PET-OMAD-S (machine-learned potential) predicts that ordered Cs0.75K0.25H (#221) (remark: doubtful: the cell and its end members may not have kept one structure) has a ΔH_mix relative to KH (Fm-3m) and CsH (Fm-3m) of 20.68 meV per atom.